crystal, symmetry, system, method, calculated smallest valence-to-conduction band gap at the same k-point [eV]
ZnGa2SnN4, No. 121, -, hybrid DFT (HSE06), 1.906
GaAl4N5, Immm, "+3% uniaxial strain along [010], other dimensions held", DFT (r2SCAN), 4.133